Calculated properties

r²SCAN + spin-orbit coupling run on Pb₂ZrTiO₆ (PZT 50/50) in Cm, monoclinic, conduction-band electrons finished: Seebeck coefficient at 600 K (doping 1e+18 per cm³) = -653 μV/K, Seebeck coefficient at 600 K (doping 1e+19 per cm³) = -456 μV/K, Seebeck coefficient at 600 K (doping 1e+20 per cm³) = -269 μV/K, Seebeck coefficient at 600 K (doping 1e+21 per cm³) = -129 μV/K
r²SCAN + spin-orbit coupling run on MgCd₂ZnTe₄ in I4̄, tetragonal, hole carriers finished: Seebeck coefficient at 600 K (doping 1e+18 per cm³) = 583 μV/K, Seebeck coefficient at 600 K (doping 1e+19 per cm³) = 386 μV/K, Seebeck coefficient at 600 K (doping 1e+20 per cm³) = 199 μV/K, Seebeck coefficient at 600 K (doping 1e+21 per cm³) = 72 μV/K
r²SCAN + spin-orbit coupling run on MoSeS (molybdenum sulfide selenide) in P6̄m2, hexagonal, conduction-band electrons (remark: The undoped crystal's own electrons and holes change the coefficient by 10 μV/K or more up to 10¹⁸ per cm³ at 600 K and up to 10¹⁹ at 900 K, and the second set's often at heavier doping and lower temperature too. Those values hang on the gap, and on giving electrons and holes the same relaxation time. r2SCAN usually makes a gap too narrow. HSE06 gives these bands a gap of 0.97 eV) finished: Seebeck coefficient at 600 K (doping 1e+18 per cm³) = -551 μV/K, Seebeck coefficient at 600 K (doping 1e+19 per cm³) = -397 μV/K, Seebeck coefficient at 600 K (doping 1e+20 per cm³) = -200 μV/K, Seebeck coefficient at 600 K (doping 1e+21 per cm³) = -57 μV/K
r²SCAN + spin-orbit coupling run on α-BaZr(PO4)2 in C2/m, electrons finished: Seebeck coefficient at 600 K (doping 1e+18 per cm³) = -751 μV/K, Seebeck coefficient at 600 K (doping 1e+19 per cm³) = -552 μV/K, Seebeck coefficient at 600 K (doping 1e+20 per cm³) = -354 μV/K, Seebeck coefficient at 600 K (doping 1e+21 per cm³) = -153 μV/K
r²SCAN + spin-orbit coupling run on Ca3BiAs in Pmmn, electrons (remark: The undoped crystal's own electrons and holes change the coefficient by 10 μV/K or more up to 10¹⁹ per cm³ at 900 K, and the second set's often at heavier doping and lower temperature too. Those values hang on the gap, and on giving electrons and holes the same relaxation time. r2SCAN usually makes a gap too narrow. HSE06 gives these bands a gap of 0.90 eV) finished: Seebeck coefficient at 600 K (doping 1e+18 per cm³) = -651 μV/K, Seebeck coefficient at 600 K (doping 1e+19 per cm³) = -460 μV/K, Seebeck coefficient at 600 K (doping 1e+20 per cm³) = -272 μV/K, Seebeck coefficient at 600 K (doping 1e+21 per cm³) = -105 μV/K
r²SCAN + spin-orbit coupling run on PbZrO₄ in I4₁/a, tetragonal, conduction-band electrons finished: Seebeck coefficient at 600 K (doping 1e+18 per cm³) = -479 μV/K, Seebeck coefficient at 600 K (doping 1e+19 per cm³) = -284 μV/K, Seebeck coefficient at 600 K (doping 1e+20 per cm³) = -117 μV/K
r²SCAN + spin-orbit coupling run on CuScTe2 in C2/m, holes (remark: The undoped crystal's own electrons and holes change the coefficient by 10 μV/K or more up to 10¹⁸ per cm³ at 300 K, up to 10¹⁹ at 600 K and up to 10²⁰ at 900 K, and the second set's often at heavier doping and lower temperature too. Those values hang on the gap, and on giving electrons and holes the same relaxation time. r2SCAN usually makes a gap too narrow. HSE06 gives these bands a gap of 0.48 eV) finished: Seebeck coefficient at 600 K (doping 1e+18 per cm³) = 60 μV/K, Seebeck coefficient at 600 K (doping 1e+19 per cm³) = 110 μV/K, Seebeck coefficient at 600 K (doping 1e+20 per cm³) = 131 μV/K
HSE06 + spin-orbit coupling run on SrTi(AsO₄)₂ in C2/m, monoclinic, conduction-band electrons finished: Seebeck coefficient at 600 K (doping 1e+18 per cm³) = -664 μV/K, Seebeck coefficient at 600 K (doping 1e+19 per cm³) = -466 μV/K, Seebeck coefficient at 600 K (doping 1e+20 per cm³) = -268 μV/K, Seebeck coefficient at 600 K (doping 1e+21 per cm³) = -86 μV/K